Within CCSD(T)//ωB97X-D3(BJ), gaseous Al(NH2) (name: amidoaluminium) is found to have a vertical ionization energy of 8.54 eV.